{"formula": "rock-salt CsCl", "xc": "PET-OMAD-S (machine-learned potential)", "speed of sound (longitudinal, polycrystalline) [km s⁻¹]": 2.611, "aggregate shear-wave velocity V_S [km s⁻¹]": 1.385, "Debye temperature (elastic) [K]": 133.8, "experiment": "CsCl (CsCl type, Pm-3m): longitudinal speed of sound = 2.82 km/s (286 K, Hill average from single-crystal constants, ultrasonic pulse), transverse speed of sound = 1.576 km/s (293 K, Hill average from single-crystal constants, ultrasonic pulse); CsCl (Pm-3m): Debye temperature = 166 K"}
{"formula": "cubic CdS", "sg": "F-43m, no. 216", "xc": "PET-OMAD-S (machine-learned potential)", "speed of sound (longitudinal, polycrystalline) [km s⁻¹]": 4.116, "aggregate shear-wave velocity V_S [km s⁻¹]": 1.849, "Debye temperature (elastic) [K]": 213.1, "experiment": "CdS (P63mc): longitudinal speed of sound = 4.5 km/s (single crystal, 300 K, piezoelectrically active mode), Debye temperature = 215 K (from elastic constants, low-temperature limit, T = 0); CdS (hexagonal, class 6mm, P63mc): transverse speed of sound = 1800 m/s (piezoelectrically stiffened shear mode v4D)"}
{"formula": "AuCu3-type ScIn3", "xc": "DFT (PBEsol)", "speed of sound (longitudinal, polycrystalline) [km s⁻¹]": 3.732, "aggregate shear-wave velocity V_S [km s⁻¹]": 1.925, "Debye temperature (elastic) [K]": 228.7}
{"formula": "Heusler ScCu2Al", "xc": "PET-OMAD-S (machine-learned potential)", "speed of sound (longitudinal, polycrystalline) [km s⁻¹]": 5.396, "aggregate shear-wave velocity V_S [km s⁻¹]": 2.803, "Debye temperature (elastic) [K]": 384.1}
{"formula": "face-centered cubic Ag", "case": "at a pressure of 3 GPa", "xc": "PET-OMAD-S (machine-learned potential)", "speed of sound (longitudinal, polycrystalline) [km s⁻¹]": 4.191, "aggregate shear-wave velocity V_S [km s⁻¹]": 2.022, "Debye temperature (elastic) [K]": 267.4, "experiment": "Ag (Fm-3m) at ambient pressure: longitudinal speed of sound = 3.63 km/s (ultrasonic), transverse speed of sound = 1.61 km/s (isotropic); Ag (fcc, Fm-3m) at ambient pressure: Debye temperature = 215 K (298 K)"}
{"formula": "rutile GeO2", "sg": "P42/mnm", "case": "+1.5% biaxial strain in the (100) plane", "xc": "DFT (PBEsol)", "speed of sound (longitudinal, polycrystalline) [km s⁻¹]": 8.005, "aggregate shear-wave velocity V_S [km s⁻¹]": 4.630, "Debye temperature (elastic) [K]": 720.8, "experiment": "unstrained GeO2 (rutile, P42/mnm): longitudinal speed of sound = 8.56 km/s (293 K, Hill average of single-crystal elastic constants, ultrasonic pulse), transverse speed of sound = 4.85 km/s (polycrystal); unstrained GeO2 (tetragonal, P42/mnm): Debye temperature = 870 K"}
{"formula": "zinc-blende InAs", "sg": "F-43m, no. 216", "case": "at a pressure of 3 GPa", "xc": "PET-OMAD-S (machine-learned potential)", "speed of sound (longitudinal, polycrystalline) [km s⁻¹]": 4.141, "aggregate shear-wave velocity V_S [km s⁻¹]": 2.066, "Debye temperature (elastic) [K]": 230.3, "experiment": "InAs (F-43m) at ambient pressure: longitudinal speed of sound = 4.2 km/s, transverse speed of sound = 2.35 km/s; InAs (sphalerite, F-43m) at ambient pressure: Debye temperature = 249 K (0 K)"}
{"formula": "B2 IrGa", "xc": "DFT (PBEsol)", "speed of sound (longitudinal, polycrystalline) [km s⁻¹]": 4.439, "aggregate shear-wave velocity V_S [km s⁻¹]": 1.763, "Debye temperature (elastic) [K]": 248.0}
{"formula": "L12 LuAl3", "xc": "PET-OMat-S (machine-learned potential)", "speed of sound (longitudinal, polycrystalline) [km s⁻¹]": 5.334, "aggregate shear-wave velocity V_S [km s⁻¹]": 3.310, "Debye temperature (elastic) [K]": 410.0}
{"formula": "LiAu3", "sg": "Pm-3m", "xc": "PET-OMAD-S (machine-learned potential)", "speed of sound (longitudinal, polycrystalline) [km s⁻¹]": 3.338, "aggregate shear-wave velocity V_S [km s⁻¹]": 1.627, "Debye temperature (elastic) [K]": 217.0}
{"formula": "LiCu3", "sg": "Pm-3m", "xc": "DFT (PBEsol)", "speed of sound (longitudinal, polycrystalline) [km s⁻¹]": 4.832, "aggregate shear-wave velocity V_S [km s⁻¹]": 2.473, "Debye temperature (elastic) [K]": 365.9}
{"formula": "NaIn", "sg": "Fd-3m", "xc": "PET-OMat-S (machine-learned potential)", "speed of sound (longitudinal, polycrystalline) [km s⁻¹]": 2.792, "aggregate shear-wave velocity V_S [km s⁻¹]": 1.462, "Debye temperature (elastic) [K]": 163.8}
{"formula": "TiNb3H8", "sg": "Pm-3m", "xc": "DFT (PBEsol)", "speed of sound (longitudinal, polycrystalline) [km s⁻¹]": 6.747, "aggregate shear-wave velocity V_S [km s⁻¹]": 3.488, "Debye temperature (elastic) [K]": 594.0}
{"formula": "w-BN", "case": "(10-10) biaxial strain, ε = -2.4%", "xc": "DFT (PBEsol)", "speed of sound (longitudinal, polycrystalline) [km s⁻¹]": 16.60, "aggregate shear-wave velocity V_S [km s⁻¹]": 10.69, "Debye temperature (elastic) [K]": 1963, "experiment": "unstrained BN (w-BN (wurtzite), P63mc): Debye temperature = 1460 K; unstrained BN (wurtzite, P63mc): longitudinal speed of sound = 16000 m/s, or 16 km/s (orientational average, inelastic X-ray scattering), transverse speed of sound = 11450 m/s (orientational average, inelastic X-ray scattering)"}
{"formula": "Cu4I3Br", "sg": "P-43m, no. 215", "xc": "GFN1-xTB (tight binding)", "speed of sound (longitudinal, polycrystalline) [km s⁻¹]": 3.792, "aggregate shear-wave velocity V_S [km s⁻¹]": 1.785, "Debye temperature (elastic) [K]": 195.9}
{"formula": "CsBr", "sg": "Pm-3m, no. 221", "case": "lattice parameters set to CsCl values", "xc": "PET-OMAD-S (machine-learned potential)", "speed of sound (longitudinal, polycrystalline) [km s⁻¹]": 3.046, "aggregate shear-wave velocity V_S [km s⁻¹]": 1.692, "Debye temperature (elastic) [K]": 173.9, "experiment": "unstrained CsBr (CsCl type, Pm-3m): longitudinal speed of sound = 2.491 km/s (single crystal, 286 K, Hill average of single-crystal constants, ultrasonic pulse), transverse speed of sound = 1.408 km/s (single crystal, 298 K, Hill average of single-crystal constants, ultrasonic pulse), Debye temperature = 137.2 K (single crystal, 286 K, from elastic constants, Hill average of single-crystal constants, ultrasonic pulse)"}